DFT results

With scalar-relativistic LDA, we obtain for a single gas-phase pair of neutral Cr and Ta atoms (lowest-energy electronic solution found, vs. two non-interacting atoms) (remark: not checked against measurements) a pair interaction energy at an interatomic distance of 0.7 Å of 643.1 eV, a pair interaction energy at an interatomic distance of 0.8 Å of 357.1 eV and a pair interaction energy at an interatomic distance of 0.9 Å of 201.6 eV.
With scalar-relativistic ωB97M-V, we obtain for a single gas-phase pair of neutral Nb and Ag atoms (lowest-energy electronic solution found, vs. two non-interacting atoms) (remark: not checked against measurements) a pair interaction energy at an interatomic distance of 0.7 Å of 945.9 eV, a pair interaction energy at an interatomic distance of 0.8 Å of 555.9 eV, a pair interaction energy at an interatomic distance of 0.9 Å of 331.1 eV, a pair interaction energy at an interatomic distance of 1 Å of 203.0 eV, a pair interaction energy at an interatomic distance of 1.1 Å of 127.8 eV and a pair interaction energy at an interatomic distance of 1.2 Å of 81.90 eV.
Calculations on an isolated pair of neutral Ar and Nb atoms (lowest electronic state found, relative to the separate atoms) with scalar-relativistic MP2 (remark: not checked against measurements) yield a pair interaction energy at an interatomic distance of 0.35 Å of 3682.5 eV, a pair interaction energy at an interatomic distance of 0.4 Å of 2585.7 eV, a pair interaction energy at an interatomic distance of 0.45 Å of 1839.1 eV, a pair interaction energy at an interatomic distance of 0.5 Å of 1349.7 eV, a pair interaction energy at an interatomic distance of 0.6 Å of 786.2 eV and a pair interaction energy at an interatomic distance of 0.7 Å of 488.4 eV.
With scalar-relativistic Hartree-Fock, we obtain for an isolated pair of neutral S and Lu atoms (lowest electronic state found, relative to the separate atoms) (remark: not checked against measurements) a pair interaction energy at an interatomic distance of 2 Å of -2.321 eV.
Calculations on a single gas-phase pair of neutral Ca and Te atoms (lowest-energy electronic solution found, vs. two non-interacting atoms) with scalar-relativistic Hartree-Fock (remark: not checked against measurements) yield a pair interaction energy at an interatomic distance of 0.25 Å of 10692.4 eV, a pair interaction energy at an interatomic distance of 0.3 Å of 6985.8 eV, a pair interaction energy at an interatomic distance of 0.35 Å of 4714.9 eV, a pair interaction energy at an interatomic distance of 0.4 Å of 3317.4 eV, a pair interaction energy at an interatomic distance of 0.45 Å of 2417.9 eV and a pair interaction energy at an interatomic distance of 0.5 Å of 1815.9 eV.
With scalar-relativistic LDA, we obtain for a single gas-phase pair of neutral O and Ne atoms (lowest-energy electronic solution found, vs. two non-interacting atoms) (remark: not checked against measurements) a pair interaction energy at an interatomic distance of 0.7 Å of 62.99 eV, a pair interaction energy at an interatomic distance of 0.8 Å of 35.42 eV, a pair interaction energy at an interatomic distance of 0.9 Å of 20.53 eV, a pair interaction energy at an interatomic distance of 1 Å of 12.33 eV, a pair interaction energy at an interatomic distance of 1.1 Å of 7.691 eV and a pair interaction energy at an interatomic distance of 1.2 Å of 5.021 eV.
Calculations on an isolated pair of neutral Tl atoms (lowest electronic state found, relative to the separate atoms) with scalar-relativistic Hartree-Fock (remark: not checked against measurements; lacks spin-orbit coupling, which matters here) yield a pair interaction energy at an interatomic distance of 2 Å of 6.514 eV, a pair interaction energy at an interatomic distance of 2.2 Å of 2.674 eV, a pair interaction energy at an interatomic distance of 2.4 Å of 0.940 eV and a pair interaction energy at an interatomic distance of 2.6 Å of 0.188 eV.
Calculations on a single gas-phase pair of neutral Na and Pt atoms (lowest-energy electronic solution found, vs. two non-interacting atoms) with scalar-relativistic CCSD(T) (remark: not checked against measurements) yield a pair interaction energy at an interatomic distance of 0.5 Å of 1274.3 eV, a pair interaction energy at an interatomic distance of 0.6 Å of 703.6 eV and a pair interaction energy at an interatomic distance of 0.7 Å of 413.1 eV.
With scalar-relativistic Hartree-Fock, we obtain for an isolated pair of neutral Y and Te atoms (lowest electronic state found, relative to the separate atoms) (remark: not checked against measurements) a pair interaction energy at an interatomic distance of 0.35 Å of 8085.5 eV, a pair interaction energy at an interatomic distance of 0.4 Å of 5556.9 eV, a pair interaction energy at an interatomic distance of 0.45 Å of 3965.7 eV, a pair interaction energy at an interatomic distance of 0.5 Å of 2936.5 eV, a pair interaction energy at an interatomic distance of 0.6 Å of 1711.7 eV and a pair interaction energy at an interatomic distance of 0.7 Å of 1020.7 eV.
Calculations on an isolated pair of neutral Tc and Rh atoms (lowest electronic state found, relative to the separate atoms) with scalar-relativistic r2SCAN (remark: not checked against measurements; r2SCAN's free Tc atom has a configuration that isn't the lowest in CCSD(T)) yield a pair interaction energy at an interatomic distance of 1.6 Å of 5.097 eV, a pair interaction energy at an interatomic distance of 1.8 Å of -0.517 eV and a pair interaction energy at an interatomic distance of 2 Å of -2.644 eV.
With scalar-relativistic ωB97M-V, we obtain for a single gas-phase pair of neutral Mn and Br atoms (lowest-energy electronic solution found, vs. two non-interacting atoms) (remark: not checked against measurements) a pair interaction energy at an interatomic distance of 0.6 Å of 808.5 eV, a pair interaction energy at an interatomic distance of 0.7 Å of 484.5 eV, a pair interaction energy at an interatomic distance of 0.8 Å of 294.3 eV, a pair interaction energy at an interatomic distance of 0.9 Å of 180.6 eV, a pair interaction energy at an interatomic distance of 1 Å of 112.5 eV and a pair interaction energy at an interatomic distance of 1.1 Å of 71.94 eV.
Calculations on a single gas-phase pair of neutral Sb and Pb atoms (lowest-energy electronic solution found, vs. two non-interacting atoms) with scalar-relativistic PBE0 (remark: not checked against measurements; lacks spin-orbit coupling, which matters here) yield a pair interaction energy at an interatomic distance of 2 Å of 2.996 eV, a pair interaction energy at an interatomic distance of 2.2 Å of -0.325 eV and a pair interaction energy at an interatomic distance of 2.4 Å of -1.580 eV.